We ran r²SCAN+rVV10 on an unsupported 5-cation-layer Hf₀.₅Zr₀.₅O₂ (010) slab cleaved from the monoclinic P21/c phase (plane-by-plane Hf/Zr ordering, uncovered surfaces) (remark: not checked against measurements; it may have no barrier to the lower form; only metastable) and found that its ⟨dM–O⟩ for μ_2-O at the higher-E_vac surface is 1.98 Å, its Bader charge averaged over O atoms bound to 2 cations on the face of higher vacuum level is -1.24 e, its ⟨dM–O⟩ for μ_4-O at the higher-E_vac surface is 2.23 Å and its Bader charge averaged over O atoms bound to 4 cations on the face of higher vacuum level is -1.37 e.

When a free-standing (001) slab of polar orthorhombic (Pca21) HfO₂ with 2 cation layers (uncapped film with its in-plane lattice relaxed, polar direction c, areas of the unrelaxed cut, sides named by that cut's polarization) is calculated with r²SCAN+rVV10 (remark: not checked against measurements; the film left that phase as it relaxed, and what it became depends on the search), the average M–O_2c bond length on the positive polar face is 1.95 Å, the average Bader charge of 2-fold coordinated O on the positive polar surface is -1.22 e, the average M–O_4c bond length on the positive polar face is 2.21 Å and the average Bader charge of 4-fold coordinated O on the positive polar surface is -1.37 e.

We ran r²SCAN+rVV10 on an unsupported 10-cation-layer slab model of the rutile (P42/mnm) TiO₂ (001) surface (biaxial strain ε = -2%, bare surfaces) (remark: not checked against measurements) and found that its average bond length of 2-fold coordinated O at the surface with the lower vacuum level is 1.85 Å and its mean Bader charge on O atoms coordinated by 2 cations on the lower-vacuum-level face is -1.13 e.

We ran r²SCAN+rVV10 on a free-standing (101) film of 8 cation layers cut from polar orthorhombic (Pca21) ZrO2 (polar axis c, at -3% biaxial strain, bare, faces named by its polarization as cut) (remark: not checked against measurements; the film left that phase as it relaxed, and what it became depends on the search) and found that its mean cation–O bond length for 2-coordinate O on the negatively polarized surface is 2.05 Å, its average Bader charge of O bonded to 2 cations at the negative polar face is -1.24 e, its mean cation–O bond length for 3-coordinate O on the negatively polarized surface is 2.15 Å and its average Bader charge of O bonded to 3 cations at the negative polar face is -1.30 e.